| formula | space group | theory | r²SCAN energy gap with spin-orbit interaction [eV] |
|---|---|---|---|
| TlH2PO4 (thallium dihydrogen phosphate) | P21/c | r2SCAN + SOC | 4.46 |